Simulation summary

Compound	Space group	Case	observed	Method	Result
Ge2Si7C	Cm	-	-	DFT-PBEsol	lattice constant a 12.35 Å; lattice constant b 3.709 Å; lattice constant c 9.172 Å
Al2Ga2P2AsSb	Cm	-	-	DFT-PBEsol	lattice constant a 13.33 Å; lattice constant b 4.016 Å; lattice constant c 6.947 Å; density 4.101 g/cm³; mean distance to the nearest neighbour 2.409 Å; β of the conventional cell 100.1 °
SnGeO4	Cmmm	N substituting for O (next to 1 Ge and 2 Sn), 1 in 16	-	DFT-PBE	lattice constant a 6.546 Å; lattice constant b 6.665 Å; lattice constant c 3.097 Å; mean distance from the doped site to its 3 nearest neighbours 2.033 Å; change in volume per atom 0.919 %
AlBN2	R3m	point defect Si_N (site 4 of 4), 1 in every 16 substituted	-	DFT-PBE	lattice constant a 2.908 Å; lattice constant c 28.77 Å; mean distance from the doped site to its 4 nearest neighbours 2.044 Å; change in volume per atom 5.813 %
NbNiSi	F-43m	-	-	DFT-PBEsol	lattice constant a 5.614 Å
beta-Sn-type indium(III) antimonide	-	-	InSb (F-43m): density 5.77 g/cm³ (300 K)	DFT-PBE	lattice constant a 5.916 Å; lattice constant c 3.234 Å; density 6.941 g/cm³; mean distance to the nearest neighbour 3.067 Å; mean distance from Sb to its 6 nearest neighbours 3.123 Å
SnGe	P3m1	point defect Ga_Sn (site 3 of 4), 1 in every 16 substituted	-	DFT-r2SCAN	lattice constant a 4.284 Å; lattice constant c 14.29 Å; mean distance from the doped site to its 4 nearest neighbours 2.534 Å; change in volume per atom -1.773 %
Mg2CdZnO4	C2/m	point defect N_O (next to 1 Cd, 3 Mg and 2 Zn), x_N = 12.5%	-	DFT-PBEsol	lattice constant a 10.29 Å; lattice constant b 3.082 Å; lattice constant c 5.365 Å; mean distance from the doped site to its 6 nearest neighbours 2.178 Å; change in volume per atom 0.817 %
TiVSi4	F222	-	-	DFT-PBE	lattice constant a 4.701 Å; lattice constant b 8.139 Å; lattice constant c 8.476 Å; density 4.325 g/cm³; mean distance to the nearest neighbour 2.506 Å; shortest distance between two atoms 2.496 Å
Zr2GeSiO8	I-4	-	-	DFT-PBE	lattice constant a 4.843 Å; lattice constant c 10.67 Å
3C-aluminium nitride	-	point defect Ge_Al, 1 in every 27 substituted	-	DFT-r2SCAN	lattice constant a 4.372 Å; mean distance from the doped site to its 4 nearest neighbours 1.882 Å; change in volume per atom 0.124 %
SiC3	R3m	point defect P_C (next to 3 C and 1 Si), -0.75% (0001) biaxial strain ({111} of the parent cubic lattice), 1 out of 21 replaced	-	DFT-PBEsol	lattice constant a 2.799 Å; lattice constant c 14.38 Å; mean distance from the doped site to its 4 nearest neighbours 1.941 Å; change in volume per atom 2.327 %